Lu2B2O4SeS in Cm
functional: HSE06+BSE
remark: doubtful
exciton binding energy (lowest direct state): 0.755 eV
lowest dipole-allowed exciton energy: 3.501 eV
BSE refractive index at 589 nm: 2.182

Zn2ScSi in P4/mmm
functional: optB86b-vdW
E_f: -0.41 eV atom⁻¹

La2HfN in Immm
functional: r2SCAN meta-GGA
remark: without LO-TO splitting
highest optical phonon frequency at Γ: 471 cm-1

zinc-blende magnesium selenide in F-43m
functional: RS-DDH
calculated Eg: 4.20 eV
experimental value: band gap 4.0 eV (zincblende)

Al2In4P3As3 in P3m1, under 4 GPa pressure
functional: r2SCAN+rVV10
calculated smallest valence-to-conduction band gap at the same k-point: 1.357 eV

NaLiAg2HfS4 in P-42m
functional: AM05
average high-frequency dielectric constant: 4.352
n_avg (long-wavelength limit, mean over directions): 2.086
birefringence n∥ − n⊥ relative to the optic axis: -0.220

stannite copper manganese tin selenide in I-42m, -1% biaxial strain parallel to (001)
functional: r2SCAN meta-GGA
mean atomic volume: 23.5 Å³/atom

rhombohedral elemental antimony in R-3m, +1% (11-20) biaxial strain, out-of-plane dimension fixed
functional: SevenNet-l3i5 (machine-learned potential)
lowest zone-center optical phonon frequency (negative if imaginary): 93.92 cm-1

AlKSeTe in I212121
functional: GGA-PBEsol
mean atomic volume: 31.8 Å³/atom

Zn3AsCl2I in Pm, on the lattice of Zn3PCl2I
functional: DD-RSH-CAM
calculated Eg: 2.94 eV

Zn5MoSc2 in I4mm
functional: DFT-LDA
density of states N(E) averaged over approximately EF ± 0.2 eV: 0.780 states/eV per atom

ZnBeGe2As4 in I-4
functional: PBEsol+D3(BJ)
hole conductivity effective mass (directional harmonic mean): 0.138 mₑ
maximum phonon frequency at Γ (simulation cell): 546.1 cm-1
ZnGeAs2–BeGeAs2 mixing energy (I-42d endmembers as reference): 8.060 meV/atom

Cd4Mg2SeTe5 in P3m1
functional: HSE06 hybrid DFT
calculated smallest valence-to-conduction band gap at the same k-point: 1.478 eV
hole conductivity effective mass (directional harmonic mean): 0.324 mₑ

Pd3Pt4Si in I4/mmm, [110], [001] shear strain component = +2.25%
functional: r2SCAN meta-GGA
lowest zone-center optical phonon frequency (negative if imaginary): 69.44 cm-1

GaIn5P4Sb2 in C222
functional: r2SCAN+rVV10
mean atomic volume: 27.2 Å³/atom

Cd2SSe in P63mc
functional: Stillinger-Weber (force field)
mean atomic volume: 26.2 Å³/atom

FeAs2O in Pmc21, -1.2% [100] uniaxial strain
functional: r2SCAN+D3(BJ)
maximum phonon frequency at Γ (simulation cell): 566.0 cm-1
maximum site-projected spin moment: 3.172 μ_B
strain energy: 1.057 meV/atom
uniaxial stress σ (positive in tension): -1.489 GPa

Rb2AsOF5 in I4mm, -1% biaxial strain parallel to (110)
functional: r2SCAN meta-GGA
lowest zone-center optical phonon frequency (negative if imaginary): 65.76 cm-1
average high-frequency dielectric constant: 2.053
n_avg (long-wavelength limit, mean over directions): 1.433

TaCaNO2 in I4/mcm
functional: r2SCAN meta-GGA
electron effective mass: 0.37 mₑ

TaTi3Mo4 in Pmm2, on the lattice of TaW3Mo4
functional: GGA-PBEsol
density of states N(E) averaged over approximately EF ± 0.2 eV: 1.198 states/eV per atom

Sn2Ge3C in P3m1
functional: HISS
density of states N(E) averaged over approximately EF ± 0.2 eV: 0.064 states/eV per atom
polycrystalline shear modulus in the Voigt-Reuss-Hill approximation: 53.30 GPa
VRH-averaged elastic modulus E: 131.6 GPa
elastic stiffness constant C11: 152.4 GPa
elastic stiffness constant C12: 47.48 GPa
elastic stiffness constant C13: 36.36 GPa

CuNiSr2Sb2 in P-6m2
functional: AM05
density of states N(E) averaged over approximately EF ± 0.2 eV: 0.548 states/eV per atom

Zn2La2Ba in Cmmm
functional: HSE06 hybrid DFT
calculated Eg: 0.00 eV

TaMo3S4Se2Te2 in P3m1
functional: r2SCAN+D3(BJ)
bulk modulus B: 52 GPa

NaBrF2 in P63/mmc
functional: PET-MAD-S 1.6+D3(BJ) (machine-learned potential)
remark: doubtful: the cell is unstable against strain in DFT
elastic stiffness constant C11: 42.56 GPa
elastic stiffness constant C12: 14.90 GPa
elastic stiffness constant C13: 24.92 GPa
elastic stiffness constant C33: 87.88 GPa
elastic stiffness constant C44: -10.93 GPa

Zn3BeS4 in P-43m
functional: HSE06 hybrid DFT
calculated Eg: 4.02 eV

LiNbO3-type zinc tin trioxide in R3c, +3% [1-100] uniaxial strain
functional: DD-r2SCANH
calculated smallest valence-to-conduction band gap at the same k-point: 3.955 eV
experimental value: unstrained ZnSnO3 (R3c): band gap 3.4 eV

TeAt in P-1
functional: HSE06+D3(BJ)
mean atomic volume: 43.7 Å³/atom

NiRuMo2 in I4/mmm
functional: revTPSS
E_f: -0.01 eV atom⁻¹

HgCdMgSe3 in P3m1
functional: GGA-PBEsol
remark: doubtful: the gap is so narrow that the bands may be inverted
electron effective mass: 0.03 mₑ

CdSr2I6 in C2/m
functional: GGA-PBEsol
remark: doubtful: it includes the strain energy of another functional's geometry
E_f: -1.50 eV atom⁻¹

Mo3TaN4 in P-3m1
functional: GGA-PBEsol
density of states N(E) averaged over approximately EF ± 0.2 eV: 0.363 states/eV per atom
polycrystalline shear modulus in the Voigt-Reuss-Hill approximation: 230.2 GPa
VRH-averaged elastic modulus E: 573.0 GPa
elastic stiffness constant C11: 638.1 GPa
elastic stiffness constant C12: 223.5 GPa
elastic stiffness constant C13: 214.3 GPa